MoIr7 in Fm-3m, neutral Ir vacancy (next to 10 Ir and 2 Mo), 32-atom cell by SCAN -> mean density of states in a window of roughly ±0.4 eV centred on E_F 0.756 states/eV per atom